According to r2SCAN meta-GGA, monoclinic Pd5Se4 [P21/c] has a bulk modulus of 110 GPa. At the r2SCAN+rVV10 level, rhombohedral HgGaSbTe [R3m] shows a bulk modulus of 49 GPa.